{"compound": "α-quartz SiO2", "space_group": "P3221", "system": "interstitial O next to interstitial O, charge 0, spin 1, about C1 symmetry", "method": "r2SCAN on HSE06 geometries", "total oxygen spin population [electrons]": 2.00, "total silicon spin population [electrons]": 0.00}